Y2GaAlO6 (space group Cm) by SevenNet-l3i5+D3(BJ) (machine-learned potential) -> lowest zone-center optical phonon frequency (negative if imaginary) -74.15 cm^-1
Si₃C₂ (space group Cm, no. 8), +0.8% uniaxial strain along [010] by GFN1-xTB (tight binding) -> atomic volume 13.2 Å3/atom
ordered Ga₁.₅Al₀.₅O₃ (space group Cm, no. 8), -1.6% biaxial strain in the (100) plane by MACE-MPA-0 (machine-learned potential) -> ΔE vs. the undeformed cell 4.206 meV per atom, ⟨σ∥⟩ (tension positive) -3.998 GPa
cubic Li3Bi (space group Fm-3m) by PBE -> calculated minimum direct energy gap 1.104 eV
MoReS4, sheet by PBEsol -> a-axis lattice constant 3.082 Å, unit-cell edge length b 5.454 Å, average nearest-neighbor distance ⟨dNN⟩ 2.377 Å, thickness d from the bottommost to the topmost atom 3.293 Å
Al6SbAs5 (space group P3m1) by PET-OMat-S (machine-learned potential) -> K0 63 GPa
ZrHf4Nb3N8 (space group R3m), at 10 GPa by r2SCAN -> density of states within about 0.4 eV of the Fermi energy 0.306 states/eV per atom
GeSi₁₃ (space group R3m, no. 160), +2% biaxial strain in the (0001) plane by PBE -> me* 0.29 m_e